Simulation summary

| compound | space group | case | theory | remark | result |
|---|---|---|---|---|---|
| orthorhombic trinickel aluminide (100) surface | Pmmn, #59 | 8.1 Å film | SCAN+rVV10 | doubtful: it includes the strain energy of another functional's geometry | surface energy per unit area 2.41 J/m2 |
| tetragonal gallium aluminum antimonide Ga₄AlSb₅ (100) surface | I4̄m2, #119 | 4.3 Å film | HISS | - | VBM depth below vacuum 5.51 eV |
| Ba2AuP | R3m | S substituting for P, 1 in 7 | r2SCAN | - | a-axis lattice constant 4.608 Å; c lattice constant 23.86 Å; mean distance between the dopant and its 6 nearest neighbours 3.195 Å; change in cell volume per atom -0.894 % |
| CaNi4Sb2 | I4/mcm | (100) surface, 7.6 Å film | LDA | - | workfunction 4.54 eV |